DFT (LDA) gives monoclinic silver tetrachloroaurate (No. 15) (+2% biaxial strain in the (001) plane) a lowest optical phonon frequency at Γ (imaginary shown as negative) of 34.32 1/cm. DFT-r2SCAN predicts that orthorhombic Al<sub>3</sub>NPAs (No. 44) (at 10 GPa) has a lowest optical phonon frequency at Γ (imaginary shown as negative) of 98.74 1/cm, a mean κ<sub>lat</sub> (T = 300 K) of 28.43 W/(m·K) and an orientation-averaged phonon thermal conductivity at room temperature for isotopically pure material of 28.43 W/(m·K). DFT-PBEsol predicts that rhombohedral In<sub>4</sub>GaP<sub>3</sub>As<sub>2</sub> (No. 160) (-1.5% uniaxial strain along [11-20]) has a lowest optical phonon frequency at Γ (imaginary shown as negative) of 32.60 1/cm. DFT-PBEsol gives CuAl2AsTe2 (I-4m2) a lowest optical phonon frequency at Γ (imaginary shown as negative) of 52.76 1/cm. vdW-DF2 predicts that Ca3In2O6 (I4/mmm) has a lowest optical phonon frequency at Γ (imaginary shown as negative) of -161.1 1/cm. HISS predicts that cubic intermetallic VPt<sub>3</sub> (No. 221) (+3% uniaxial strain along [001], other dimensions held) has a lowest optical phonon frequency at Γ (imaginary shown as negative) of 110.7 1/cm. DFT-HSE06 gives monoclinic Ga<sub>5</sub>P<sub>2</sub>As<sub>3</sub> (No. 8) (at 6 GPa) a lowest optical phonon frequency at Γ (imaginary shown as negative) of 72.29 1/cm. PET-OMAD-S (machine-learned potential) gives γ-TiCu (+2.4% biaxial strain in the (100) plane, other dimensions held) a lowest optical phonon frequency at Γ (imaginary shown as negative) of 162.6 1/cm. DFT-PBEsol gives tetragonal intermetallic CaLaIr (No. 107) a lowest optical phonon frequency at Γ (imaginary shown as negative) of 75.81 1/cm, a 300 K lattice-scattering resistivity in the basal plane of 26.64 μΩ cm, a c-axis electron-phonon resistivity at room temperature of 83.63 μΩ cm, an electron-phonon coupling strength λ of 0.266 and an electron MFP at room temperature of 10.60 nm. DFT-HSE06 predicts that tetragonal calcium nickel gold silicide CaNiAuSi<sub>2</sub> (No. 119) has a lowest optical phonon frequency at Γ (imaginary shown as negative) of 88.15 1/cm. DFT-PBEsol predicts that tetragonal K<sub>4</sub>TeSe (No. 123) has a lowest optical phonon frequency at Γ (imaginary shown as negative) of 65.31 1/cm, an average ε<sub>∞</sub> of 3.467, an isotropically averaged refractive index n(λ → ∞) of 1.862 and a double refraction (n<sub>e</sub> − n<sub>o</sub>) of 0.003. r2SCAN+rVV10 gives Mo4S3SeTe4 (P3m1) (+1.6% biaxial strain in the (0001) plane) a lowest optical phonon frequency at Γ (imaginary shown as negative) of 15.55 1/cm. DFT-r2SCAN gives Mg3CdO4 (Pmmm) a lowest optical phonon frequency at Γ (imaginary shown as negative) of 114.8 1/cm, a mean κ<sub>lat</sub> (T = 300 K) of 7.931 W/(m·K) and an orientation-averaged phonon thermal conductivity at room temperature for isotopically pure material of 8.064 W/(m·K). PET-OMAD-S (machine-learned potential) predicts that hexagonal SiSn (No. 186) (+1% biaxial strain in the (0001) plane) has a lowest optical phonon frequency at Γ (imaginary shown as negative) of 27.21 1/cm. DFT-PBEsol predicts that trigonal Ga<sub>3</sub>AlAsSb<sub>3</sub> (No. 156) (-2% uniaxial strain along [11-20]) has a lowest optical phonon frequency at Γ (imaginary shown as negative) of 35.76 1/cm. DFT-PBEsol predicts that rhombohedral CuSiPS (No. 160) has a lowest optical phonon frequency at Γ (imaginary shown as negative) of 87.00 1/cm and a phonon thermal conductivity perpendicular to the c-axis at room temperature of 23.38 W/(m·K).